DFT results

Formula	System	Functional	Remark	Result
the reaction MoO((CH3)3CN)* → Mo((CH3)3CN)* + O* on Mo(111)	-	r2SCAN+rVV10//rev-vdW-DF2	the same calculation in rev-vdW-DF2 missed its lab check	activation barrier relative to the adsorbed reactant 1.33 eV
reaction of adsorbed MoO(NH)Cl2 to form adsorbed MoO(HCl)NCl at the molybdenum/nitrogen-terminated (001) face of beta-phase Mo2N	-	rev-vdW-DF2	this method missed its lab check	activation barrier relative to the adsorbed reactant 2.33 eV
surface reaction SiHF3_ads → SiF3_ads + H_ads on single-crystal Ir(211)	-	RPBE//rev-vdW-DF2	it probably has a faster way to split; DFT didn't follow the whole path; the reactant is unbound in this method, so this means little	activation barrier relative to the adsorbed reactant 0.90 eV
dissociation of adsorbed CH2CHCH2 into adsorbed CH2CHCH and an adsorbed H atom on Si-terminated MnP-type RhSi(011) (axes b < a < c)	-	RPBE//rev-vdW-DF2	-	activation barrier relative to the adsorbed reactant 0.99 eV
the reaction OSiO* → SiO* + O* on Ru(0001)	-	RPBE//rev-vdW-DF2	-	activation barrier relative to the adsorbed reactant 0.60 eV
surface reaction SiCl(CH3)2_ads → Si(CH3)2_ads + Cl_ads on single-crystal Co(0001)	-	RPBE//rev-vdW-DF2	-	activation barrier relative to the adsorbed reactant 0.08 eV
the reaction COH* → OH* + C* on Al-terminated Al3Ta(110)	-	rev-vdW-DF2	this method missed its lab check	activation barrier relative to the adsorbed reactant 0.39 eV
reaction MoH2Cp2* → MoH2(cyclo[CCHCHCHCH])(Cp)* + H* on Si-terminated Mo3Si(110)	-	optB88-vdW//rev-vdW-DF2	the same calculation in rev-vdW-DF2 missed its lab check	activation barrier relative to the adsorbed reactant 0.30 eV; transition-state energy referenced to the vapor-phase reactant -1.15 eV
WOCl2* → WCl2* + O* on the Si-terminated tetragonal WSi2(112) surface	-	r2SCAN+rVV10//rev-vdW-DF2	the same calculation in rev-vdW-DF2 missed its lab check	activation barrier relative to the adsorbed reactant 0.69 eV
MoOI* → MoO* + I* on the Si-terminated tetragonal MoSi2(112) surface	-	RPBE//rev-vdW-DF2	-	activation barrier relative to the adsorbed reactant 0.43 eV
cyclo[CCHCHCHCH](ads) → CHCHCHCHC(ads) on Ni(111)	-	r2SCAN+rVV10//rev-vdW-DF2	the same calculation in rev-vdW-DF2 missed its lab check	activation barrier relative to the adsorbed reactant 0.61 eV
scission of surface-bound SiCl2CH3 into surface-bound CH3 and SiCl2 on Cu(111)	-	rev-vdW-DF2	this method missed its lab check	activation barrier relative to the adsorbed reactant 1.27 eV
the reaction SiClI* → SiCl* + I* on Co/Si-terminated CoSi(100)	-	RPBE//rev-vdW-DF2	-	activation barrier relative to the adsorbed reactant 0.22 eV
dissociation of adsorbed O2 into 2 adsorbed O atoms on Ni/Si-terminated NiSi(111)	-	optB88-vdW//rev-vdW-DF2	the same calculation in rev-vdW-DF2 missed its lab check; it probably has a faster way to split; the top lies below the separated reactants or products	activation barrier relative to the adsorbed reactant -0.01 eV; transition-state energy referenced to the vapor-phase reactant -3.26 eV
the reaction IrCp(CO)* → Ir(CO)* + (Cp)* on Al/Ir-terminated IrAl(110)	-	rev-vdW-DF2	this method missed its lab check	activation barrier relative to the adsorbed reactant 1.00 eV
splitting of chemisorbed CH3NCCH2 into adsorbed CH2CNCH2 and a hydrogen adatom on Si-terminated CoSi2(111)	-	optB88-vdW//rev-vdW-DF2	the same calculation in rev-vdW-DF2 missed its lab check	activation barrier relative to the adsorbed reactant 1.48 eV; transition-state energy referenced to the vapor-phase reactant -0.81 eV
CH3CH2CH2_ads → CH3CH2CH_ads + H_ads on silicon-terminated TiSi2(111) with the C54 structure	-	RPBE//rev-vdW-DF2	-	activation barrier relative to the adsorbed reactant 0.95 eV
amidinate ligand loss Al(Me-amd)(C2H5)2* → Al(C2H5)2* + Me-amd* on mixed Al/Ni-terminated NiAl(110)	Me-amd: N,N'-dimethylacetamidinate	optB88-vdW//rev-vdW-DF2	the same calculation in rev-vdW-DF2 missed its lab check	activation barrier relative to the adsorbed reactant 0.40 eV; transition-state energy referenced to the vapor-phase reactant -1.16 eV
reaction RhO(MeCp)* → Rh(MeCp)* + O* on Rh(111)	-	RPBE//rev-vdW-DF2	-	activation barrier relative to the adsorbed reactant 0.06 eV
the reaction CH2NH2* → CH2NH* + H* on Al/Rh-terminated RhAl(110)	-	r2SCAN+rVV10//rev-vdW-DF2	the same calculation in rev-vdW-DF2 missed its lab check	activation barrier relative to the adsorbed reactant 1.02 eV
decomposition Al(CH3)2F* → Al(CH3)2* + F* over Al-terminated γ-TiAl(110)	-	RPBE//rev-vdW-DF2	the top lies below the separated reactants or products	activation barrier relative to the adsorbed reactant 0.46 eV; transition-state energy referenced to the vapor-phase reactant -0.22 eV
reaction Ta(N(CH3)2)2(NH)* → Ta(N(CH3)2)2N* + H* on N-terminated ε-TaN(10-11)	-	RPBE//rev-vdW-DF2	-	activation barrier relative to the adsorbed reactant 0.91 eV
reaction TiCpNCl* → TiCpN* + Cl* on N/Ti-terminated TiN(100)	-	optB88-vdW//rev-vdW-DF2	the same calculation in rev-vdW-DF2 missed its lab check	activation barrier relative to the adsorbed reactant 1.16 eV
reaction AlH(iPr-amd)* → AlH* + iPr-amd* on Al/Co-terminated CoAl(110)	iPr-amd: N,N'-diisopropylacetamidinate	RPBE//rev-vdW-DF2	a much lower path may exist; DFT didn't follow the whole path	activation barrier relative to the adsorbed reactant 3.37 eV